First-principles data

Formula & Symmetry & Theory & Result \\
\hline
RbGdMnTe3 & Cmcm & r²SCAN+rVV10 & mean Bader basin volume (Rb) 29.3 Å³; mean Bader basin volume (Gd) 18.6 Å³; mean Bader basin volume (Mn) 16.1 Å³; mean Bader basin volume (Te) 48.0 Å³ \\
YPd2P2 & I4/mmm, No. 139 & r²SCAN & mean Bader basin volume (Y) 14.9 Å³; mean Bader basin volume (Pd) 16.8 Å³; mean Bader basin volume (P) 16.9 Å³ \\
HfNb2Se6 & C2/m, No. 12 & r²SCAN+rVV10 & mean Bader basin volume (Hf) 12.8 Å³; mean Bader basin volume (Nb) 13.6 Å³; mean Bader basin volume (Se) 28.0 Å³ \\
HfCuIn & P63mc, No. 186 & r²SCAN & mean Bader basin volume (Hf) 16.1 Å³; mean Bader basin volume (Cu) 17.2 Å³; mean Bader basin volume (In) 22.3 Å³ \\
C8H12Cl2N6O4 & C2/c, No. 15 & r²SCAN+rVV10 & mean Bader basin volume (C) 6.6 Å³; mean Bader basin volume (H) 2.6 Å³; mean Bader basin volume (O) 15.9 Å³; mean Bader basin volume (N) 15.4 Å³; mean Bader basin volume (Cl) 24.8 Å³ \\
Sr2FeRhO6 & Fm-3m, No. 225 & r²SCAN+U & mean Bader basin volume (Sr) 15.7 Å³; mean Bader basin volume (Fe) 7.1 Å³; mean Bader basin volume (Rh) 9.7 Å³; mean Bader basin volume (O) 12.1 Å³ \\
La3Sb5O12 & I-43m, No. 217 & r²SCAN & mean Bader basin volume (La) 18.4 Å³; mean Bader basin volume (Sb) 23.3 Å³; mean Bader basin volume (O) 14.9 Å³ \\
V12Fe3Co & Pmmm, No. 47 & r²SCAN & mean Bader basin volume (V) 11.2 Å³; mean Bader basin volume (Fe) 16.1 Å³; mean Bader basin volume (Co) 16.2 Å³ \\
C12H19NOZn & P-1, No. 2 & r²SCAN+rVV10 & mean Bader basin volume (N) 13.6 Å³; mean Bader basin volume (H) 7.0 Å³; mean Bader basin volume (Zn) 13.0 Å³; mean Bader basin volume (C) 9.5 Å³; mean Bader basin volume (O) 13.4 Å³ \\
SrSc2Mg9 & R-3m, No. 166 & r²SCAN & mean Bader basin volume (Sr) 23.1 Å³; mean Bader basin volume (Sc) 19.7 Å³; mean Bader basin volume (Mg) 20.2 Å³ \\
LaAu4Zn2 & I4/mmm, No. 139 & r²SCAN & mean Bader basin volume (La) 19.8 Å³; mean Bader basin volume (Au) 21.7 Å³; mean Bader basin volume (Zn) 13.2 Å³ \\
C11H12CuMoN2O9P2 & P-1, No. 2 & r²SCAN+rVV10 & mean Bader basin volume (O) 16.1 Å³ \\
Sr2Ag2BiSb & P-6m2 & r²SCAN+rVV10 & mean Bader basin volume (Sr) 20.4 Å³; mean Bader basin volume (Ag) 26.4 Å³; mean Bader basin volume (Bi) 40.0 Å³; mean Bader basin volume (Sb) 39.1 Å³ \\
Zr3Ni2Ru & P4/mmm, No. 123 & r²SCAN & mean Bader basin volume (Zr) 14.1 Å³; mean Bader basin volume (Ni) 18.3 Å³; mean Bader basin volume (Ru) 21.3 Å³ \\
Ag2PbMnF8 & P2/m & r²SCAN+U & mean Bader basin volume (Ag) 19.8 Å³; mean Bader basin volume (Pb) 22.0 Å³; mean Bader basin volume (Mn) 6.3 Å³; mean Bader basin volume (F) 13.3 Å³ \\
LaCuAgZn3 & P-6m2 & r²SCAN & mean Bader basin volume (La) 22.6 Å³; mean Bader basin volume (Cu) 15.7 Å³; mean Bader basin volume (Ag) 19.5 Å³; mean Bader basin volume (Zn) 16.8 Å³ \\
PbSnVCl6 & P-31c, No. 163 & r²SCAN+U+rVV10 & mean Bader basin volume (Pb) 24.1 Å³; mean Bader basin volume (Sn) 22.8 Å³; mean Bader basin volume (V) 11.5 Å³; mean Bader basin volume (Cl) 30.8 Å³ \\
NdTe2Se & Cmcm, No. 63 & r²SCAN+rVV10 & mean Bader basin volume (Nd) 19.9 Å³; mean Bader basin volume (Te) 32.2 Å³; mean Bader basin volume (Se) 31.8 Å³ \\
CaAgZn2 & Cmcm, No. 63 & r²SCAN & mean Bader basin volume (Ca) 14.2 Å³; mean Bader basin volume (Ag) 24.5 Å³; mean Bader basin volume (Zn) 20.1 Å³ \\
Bi4MnSe7 & Cm, No. 8 & r²SCAN+rVV10 & mean Bader basin volume (Bi) 24.4 Å³; mean Bader basin volume (Mn) 13.1 Å³; mean Bader basin volume (Se) 31.4 Å³ \\
C16H16O2S & P-1, No. 2 & r²SCAN+rVV10 & mean Bader basin volume (C) 10.1 Å³; mean Bader basin volume (H) 6.2 Å³; mean Bader basin volume (O) 16.8 Å³; mean Bader basin volume (S) 22.8 Å³ \\
La4Cu3O4Se4 & I-42m, No. 121 & r²SCAN & mean Bader basin volume (La) 19.5 Å³; mean Bader basin volume (Cu) 13.9 Å³; mean Bader basin volume (O) 13.1 Å³; mean Bader basin volume (Se) 28.7 Å³ \\
KIn3O2F6 & P-3m1 & r²SCAN & mean Bader basin volume (K) 20.2 Å³; mean Bader basin volume (In) 12.1 Å³; mean Bader basin volume (O) 17.3 Å³; mean Bader basin volume (F) 16.6 Å³ \\
NaGd2CuS4 & Cmcm, No. 63 & r²SCAN & mean Bader basin volume (Na) 10.4 Å³; mean Bader basin volume (Gd) 16.4 Å³; mean Bader basin volume (Cu) 13.6 Å³; mean Bader basin volume (S) 30.2 Å³ \\
AgBi5Te8 & F-43m & r²SCAN+rVV10 & mean Bader basin volume (Ag) 27.1 Å³; mean Bader basin volume (Bi) 28.4 Å³; mean Bader basin volume (Te) 44.5 Å³ \\
CaNi4In & F-43m & r²SCAN & mean Bader basin volume (Ca) 11.4 Å³; mean Bader basin volume (Ni) 13.8 Å³; mean Bader basin volume (In) 18.2 Å³ \\
Mn3W(PO4)6 & R3, No. 146 & r²SCAN+U & mean Bader basin volume (Mn) 6.5 Å³; mean Bader basin volume (W) 8.4 Å³; mean Bader basin volume (P) 2.8 Å³; mean Bader basin volume (O) 15.0 Å³ \\
K3ScSi2O7 & P63/mmc, No. 194 & r²SCAN & mean Bader basin volume (K) 18.6 Å³; mean Bader basin volume (Sc) 8.4 Å³; mean Bader basin volume (Si) 2.8 Å³; mean Bader basin volume (O) 16.1 Å³ \\
LaIr2Si & Cmcm, No. 63 & r²SCAN & mean Bader basin volume (La) 19.6 Å³; mean Bader basin volume (Ir) 23.1 Å³; mean Bader basin volume (Si) 10.2 Å³ \\
LiTlZnBr4 & P21/m, No. 11 & r²SCAN+rVV10 & mean Bader basin volume (Li) 4.1 Å³; mean Bader basin volume (Tl) 31.8 Å³; mean Bader basin volume (Zn) 13.2 Å³; mean Bader basin volume (Br) 37.6 Å³ \\
Ni6SnTe2 & I4mm, No. 107 & r²SCAN & mean Bader basin volume (Ni) 12.0 Å³; mean Bader basin volume (Sn) 15.2 Å³; mean Bader basin volume (Te) 24.4 Å³ \\
Ba4Pt2Cl & R-3m, No. 166 & r²SCAN+rVV10 & mean Bader basin volume (Ba) 36.6 Å³; mean Bader basin volume (Pt) 41.6 Å³; mean Bader basin volume (Cl) 35.8 Å³ \\